Simulation summary

[RPBE//rev-vdW-DF2] reaction Ru(dmbd)(CO)3* → Ru(CO)3* + dmbd* on Ru(0001) precovered with 0.6 dmbd per nm², 1.59 nm² cell, dmbd: 2,3-dimethylbutadiene (remark: a ligand is bound by another atom than usual; DFT didn't follow the whole path): energy barrier for the surface reaction from the adsorbed initial state = 1.21 eV
[r2SCAN+rVV10//rev-vdW-DF2] dissociation of adsorbed MoF6 into adsorbed MoF5 and F on F-precovered Mo(110) (10.7 F atoms per nm²), 1.12 nm² cell (remark: the same calculation in rev-vdW-DF2 missed its lab check on clean surfaces' barriers; the layer rearranges into a higher form than its reference, and a lower one may exist; the layer has a lower arrangement that the search missed; DFT didn't follow the whole path): energy barrier for the surface reaction from the adsorbed initial state = 0.18 eV